Calculations on a (001)-oriented film of Ti3SiC (about 12 Å thick (on the ordered crystal's own axes)) with DFT (PBEsol) yield a density of states within about 0.2 eV of the Fermi level of 0.855 states/eV per atom.

Calculations on the (100) face of Ga3NbTi4 [I4/mmm, tetragonal] (10.9 Å film) with r²SCAN+SOC yield a density of states within about 0.2 eV of the Fermi level of 0.779 states/eV per atom.

With HSE12s, we obtain for the (110) face of body-centered tetragonal elemental gallium (9.9 Å film) a density of states within about 0.2 eV of the Fermi level of 0.483 states/eV per atom.

With r²SCAN+SOC, we obtain for the (100) surface of Nb6Mo [C2/m] (5.1 Å film) a density of states within about 0.2 eV of the Fermi level of 1.269 states/eV per atom.

With DFT-LDA, we obtain for the (11-20) face of BiIn5Ag2Ni2 [P3m1, trigonal] (4.5 Å film) (remark: doubtful) a density of states within about 0.2 eV of the Fermi level of 0.528 states/eV per atom.

With TM, we obtain for the (100) surface of Ta7Mo [I4/mmm] (11.5 Å film) a density of states within about 0.2 eV of the Fermi level of 1.230 states/eV per atom.

With MS-PBEl, we obtain for Zn2Ir2B [P4/mbm, tetragonal] a density of states within about 0.2 eV of the Fermi level of 0.390 states/eV per atom.

With HSE12s, we obtain for the (10-10) face of In3Pd2Ca3Ge [P-62m, hexagonal] (13.1 Å film) a density of states within about 0.2 eV of the Fermi level of 0.334 states/eV per atom.

With HISS, we obtain for the (100) face of Sc4SiPS2 [I-4m2, tetragonal] (13.1 Å film) a density of states within about 0.2 eV of the Fermi level of 0.172 states/eV per atom.

Calculations on the (100) face of PdRuLaSi2 [I-4m2, tetragonal] (8.2 Å film) with DFT (PBEsol) (remark: doubtful) yield a density of states within about 0.2 eV of the Fermi level of 0.621 states/eV per atom.

Calculations on the (001) face of NbTiSi4 [C2/m, monoclinic] (21.5 Å film) with DFT (PBEsol) yield a density of states within about 0.2 eV of the Fermi level of 0.415 states/eV per atom.

With DFT (PBEsol), we obtain for the (10-11) surface of Hf4C3 [R-3m] (5.6 Å film) a density of states within about 0.2 eV of the Fermi level of 0.714 states/eV per atom.